Simulation summary

| compound | case | functional | result |
|---|---|---|---|
| third intermediate in the aqueous cleavage of the Si-N bond of Si(NH2)2(OH)-NHSiH3 (a cluster model of silicon nitride) by acid hydrolysis with H3O⁺ | 6 further explicit waters, etchant at 1 mol/L, associative path; at this point: adduct | ωB97M-V/SMD//B3LYP-D4 | WBI of the Si–N bond to the leaving group 0.78; IAO net charge q(Si) of the central atom 1.78 e; IAO charge q(N) of the leaving atom -1.18 e |
| the first transition state in the aqueous cleavage of the Si-N bond of Si(CH3)2(NH2)-NHSiH3 (a cluster model of SiCN) by HF2⁻ with NH4⁺ | 3 further explicit waters, etchant at 1 mol/L, its parts already together, associative path; at this point: Si-F forms | ωB97M-V/SMD//B3LYP-D4 | WBI of the Si–N bond to the leaving group 0.84; IAO net charge q(Si) of the central atom 1.60 e; IAO charge q(N) of the leaving atom -1.19 e; Wiberg index of the developing Si···F bond 0.10 |
| fourth intermediate in the aqueous cleavage of the Si-N bond of Si(NH2)(OH)2-N(SiH3)2 (a cluster model of silicon nitride) by HO2⁻ (keeping its O-O bond) | 3 further explicit waters, etchant at 1 mol/L, associative path; at this point: adduct | ωB97M-V/SMD//B3LYP-D4 | WBI of the Si–N bond to the leaving group 0.33; IAO net charge q(Si) of the central atom 1.78 e; IAO charge q(N) of the leaving atom -1.10 e |
| third transition state in the aqueous cleavage of the Si-N bond of Si(NHSiH3)(NH2)2-NH2 (a cluster model of silicon nitride) by two HF | 3 further explicit waters, etchant at 1 mol/L, its parts already together, associative path; at this point: Si-O forms and H transfer | ωB97M-V/SMD//B3LYP-D4 | WBI of the Si–N bond to the leaving group 0.75; IAO net charge q(Si) of the central atom 1.78 e; IAO charge q(N) of the leaving atom -0.99 e; Wiberg index of the developing Si···O bond 0.12 |
| INT3 of Si-N bond cleavage in the Si₃N₄ cluster model SiF3-NHSiH3 by HF in aqueous solution | 6 further explicit waters, etchant at 1 mol/L, associative path; at this point: adduct | ωB97M-V/SMD//B3LYP-D4 | WBI of the Si–N bond to the leaving group 0.44; IAO net charge q(Si) of the central atom 1.98 e; IAO charge q(N) of the leaving atom -0.94 e; WBI of the newly formed Si–O bond 0.44 |
| the second intermediate in the aqueous cleavage of the Si-N bond of Si(NHSiH3)(OH)2-NHSiH3 (a cluster model of silicon nitride) by HF2⁻ | 3 further explicit waters, etchant at 1 mol/L, associative path; at this point: adduct | ωB97M-V/SMD//B3LYP-D4 | WBI of the Si–N bond to the leaving group 0.74; IAO net charge q(Si) of the central atom 1.84 e; IAO charge q(N) of the leaving atom -1.18 e; WBI of the newly formed Si–F bond 0.49 |
| the fourth intermediate in the aqueous cleavage of the Si-N bond of Si(NH2)F2-NHSiH3 (a cluster model of silicon nitride) by H2PO4⁻ | 3 further explicit waters, etchant at 1 mol/L, associative path; at this point: adduct | ωB97M-V/SMD//B3LYP-D4 | WBI of the Si–N bond to the leaving group 0.45; IAO net charge q(Si) of the central atom 1.87 e; IAO charge q(N) of the leaving atom -0.92 e |
| second transition state in the aqueous cleavage of the Si-N bond of SiCl(OH)2-NHSiH3 (a cluster model of nitride with leftover Cl) by OH⁻ with N(CH3)4⁺ | 3 further explicit waters, etchant at 1 mol/L, its parts already together, associative path; at this point: H transfer | ωB97M-V/SMD//B3LYP-D4 | WBI of the Si–N bond to the leaving group 0.52; IAO net charge q(Si) of the central atom 1.70 e; IAO charge q(N) of the leaving atom -1.02 e |